With r2SCAN, we obtain for Ta2Te3 in C2/m a Drude plasma energy of 1.6 eV, a ⟨v_F²⟩^(1/2) of 0.29 ×10⁶ m/s, a total DOS at the Fermi level (both spins) of 0.33 per eV per atom, an electron-phonon coupling strength of 0.49, a λ_tr of 0.48 and a λ_tr-weighted median phonon energy of 8.9 meV.
Calculations on Ti4AuInN2 in P-6m2 with r2SCAN yield a Drude plasma energy of 3.3 eV, a ⟨v_F²⟩^(1/2) of 0.33 ×10⁶ m/s, a total DOS at the Fermi level (both spins) of 0.53 per eV per atom, an electron-phonon coupling strength of 0.38, a λ_tr of 0.39 and a λ_tr-weighted median phonon energy of 29 meV.
With r2SCAN, we obtain for Nb3Mo5 in Im-3m a Drude plasma energy of 7.8 eV, a ⟨v_F²⟩^(1/2) of 0.87 ×10⁶ m/s, a logarithmic moment ω_ln of the Eliashberg function of 22 meV, an Allen–Dynes root-mean-square phonon frequency ω_2 of 24 meV, an EPC constant λ × second moment of the phonon energy ⟨ω²⟩ of 150 meV² and a median phonon energy weighted by α²F(ω)/ω of 24 meV.
With PBEsol, we obtain for D03 triiron aluminide a majority-spin plasma energy of 3.0 eV, a majority-spin DOS at E_F of 0.21 per eV per atom, an electron-phonon coupling strength in the majority-spin channel of 0.17, a λ_tr (majority spin) of 0.16, a plasma frequency of the minority-spin carriers of 2.6 eV and a minority-spin density of states at the Fermi level of 0.46 per eV per atom.